DFT (r2SCAN) predicts that NaEuP4O12 (P21/c, No. 14) has a ΔEf of -2.55 eV per atom.

hybrid DFT (HSE06) predicts that ordered Cu2Br0.5Cl2.5 (Pmmn, No. 59) has a highest Cu on-site moment magnitude within atom-centered spheres of 0.56 Bohr magnetons and a highest Cl on-site moment magnitude within atom-centered spheres of 0.12 Bohr magnetons.

DFT (r2SCAN) predicts that Sr2MgGa4Al3 (P-4m2) has a λ at the reflectance dip of 690 nm and a reflectance at the dip of 51 %.

r²SCAN+U+rVV10 gives Co2(TeO3)Cl2 (P21/m, No. 11) an elastic constant C46 of -0.3 GPa.

DFT (r2SCAN) predicts that LiV2B6 (P6/mmm) has a small-sphere absorption in water over the 400–700 nm range of 20 μm²/μm³ and a small-sphere absorption in water over the 700–1350 nm range of 4.1 μm²/μm³.

DFT (r2SCAN) predicts that K2DyPuO6 (Fm-3m, No. 225) (remark: 4f levels left out) has a formation energy relative to the convex hull of 0.0 meV/atom, a density of 6.32 g/cm3 and a total magnetic moment without the 4f contribution of 0.00 μB per formula unit.

r²SCAN+rVV10 predicts that Rb3Ce3ThSe8 (R-3m) has an electron effective mass in the ab plane of 12 m_e.

DFT (r2SCAN) predicts that VRhAs (P-62m, No. 189) has a ΔEf of -0.59 eV per atom.

DFT (r2SCAN) gives ErCoSi (Pnma) a worst-axis ρ0λ of 34.0 ×10⁻¹⁶ Ω m².

DFT (r2SCAN) predicts that Fe2Si3 (P-3m1) has a mean atoms-in-molecules (AIM) basin volume for Fe of 11.5 Å^3 and a mean atoms-in-molecules (AIM) basin volume for Si of 11.7 Å^3.

DFT (r2SCAN) predicts that Ca2LaSiN (P4/mmm, No. 123) has a shear modulus μ of 55.4 GPa, a Young's modulus E of 132 GPa, a Poisson's ratio σ of 0.19, a density of 3.77 g/cm3, an incompressibility K of 70.7 GPa and an elastic anisotropy index Aᵁ of 0.03.

DFT (r2SCAN) predicts that SrCa4P8 (C2/m) has a formation energy relative to the convex hull of 7 meV/atom, a cohesion energy of 3.93 eV per atom and a density of 2.74 g/cm3.

r²SCAN+rVV10 gives BaGdAgSe2S (Cmcm, No. 63) an avg. spin mag. moment per Gd (own + induced) of 7 Bohr magnetons.

DFT (r2SCAN) gives NbIrB3 (Cmcm) an elastic constant C44 of 167 GPa, an elastic constant C55 of 160 GPa and an elastic constant C66 of 162 GPa.

DFT (r2SCAN) predicts that Li4Pa3HfSe8 (R-3m) has a mean atoms-in-molecules (AIM) basin volume for Li of 4.0 Å^3, a mean atoms-in-molecules (AIM) basin volume for Pa of 22.2 Å^3, a mean atoms-in-molecules (AIM) basin volume for Hf of 15.0 Å^3 and a mean atoms-in-molecules (AIM) basin volume for Se of 33.0 Å^3.

r²SCAN+U gives vanadium(II) phosphate (P21/c, No. 14) a formation energy relative to the convex hull of 81 meV/atom and a density of 3.40 g/cm3.